Calculated properties

Q: What does DFT (PBEsol) give for ScCu₂In₃ [P6/mmm, no. 191]?
A: The frequency of the lowest Γ-point optical mode (negative values denote imaginary frequencies) is -62.08 cm^-1.

Q: What does HSE06 hybrid DFT give for HfTiW [Imma, no. 74] (remark: doubtful: it includes the strain energy of another functional's geometry)?
A: The ΔH_f is 0.08 eV/atom.